DFT results

A (010) slab of monoclinic Sc<sub>2</sub>Zr<sub>3</sub>N<sub>4</sub> (scandium zirconium nitride) (space group C2/m) (slab: large) was studied in r2SCAN meta-GGA, where its adsorption energy of F by r2SCAN equals -2.455 eV.

Within r2SCAN meta-GGA, a (100) slab of cubic Ni<sub>2</sub>AlO<sub>4</sub> (nickel aluminum oxide) (space group Fd-3m) is found to have an adsorption energy of F by r2SCAN of -0.375 eV.

Within r2SCAN meta-GGA, the (001) surface of Ti4O5 (space group I4/m) is found to have an adsorption energy of F by r2SCAN of -2.407 eV.

La2Ni3IrSi4 (space group P4mm) was studied in r2SCAN meta-GGA (remark: −1.70 eV on another face), where its adsorption energy of F by r2SCAN equals -2.219 eV.

A (130) slab of orthorhombic Ta<sub>3</sub>SiC (space group Cmcm) was studied in r2SCAN meta-GGA, where its adsorption energy of F by r2SCAN equals -1.572 eV.

The (100) surface of ZrTiC (space group F-43m) (slab: large) was studied in r2SCAN meta-GGA, where its adsorption energy of F by r2SCAN equals -3.044 eV.

A (010) slab of orthorhombic ZrTa<sub>2</sub>C<sub>3</sub> (zirconium tantalum carbide) (space group Immm) was studied in r2SCAN meta-GGA, where its adsorption energy of F by r2SCAN equals -1.567 eV.

tetragonal HfTi<sub>4</sub>N<sub>4</sub> (hafnium titanium nitride) (space group I4/m) was studied in r2SCAN meta-GGA (remark: −2.24 eV on another face), where its adsorption energy of F by r2SCAN equals -2.472 eV.

Within r2SCAN meta-GGA, a (111) slab of auricupride (Cu<sub>3</sub>Au) is found to have an adsorption energy of F by r2SCAN of -0.395 eV.

Within r2SCAN meta-GGA, TmCu4Al8(100) (space group I4/mmm, #139) is found to have an adsorption energy of F by r2SCAN of -2.113 eV.

Within r2SCAN meta-GGA, a (110) slab of tetragonal Ti<sub>2</sub>CuSb<sub>3</sub> (titanium copper antimonide) (space group P-4m2) is found to have an adsorption energy of F by r2SCAN of -1.294 eV.

A (110) slab of tetragonal Ti<sub>5</sub>Se<sub>4</sub> (titanium selenide) (space group I4/m) was studied in r2SCAN meta-GGA, where its adsorption energy of F by r2SCAN equals -1.752 eV.

Within r2SCAN meta-GGA, the (11-1) surface of NiPdSn2 (space group P21/m) is found to have an adsorption energy of F by r2SCAN of -0.685 eV.

Within r2SCAN meta-GGA, the (0001) surface of Zr6O2N (space group P-31m) (slab: large) is found to have an adsorption energy of F by r2SCAN of -2.979 eV.

Within r2SCAN meta-GGA, a (010) slab of orthorhombic Sc-Ni-Tl compound Sc<sub>2</sub>Ni<sub>2</sub>Tl (space group Cmmm) is found to have an adsorption energy of F by r2SCAN of -2.504 eV.

A (0001) slab of hexagonal Co-Ir compound CoIr<sub>3</sub> (space group P6<sub>3</sub>/mmc) (slab: large) was studied in r2SCAN meta-GGA, where its adsorption energy of F by r2SCAN equals 0.108 eV.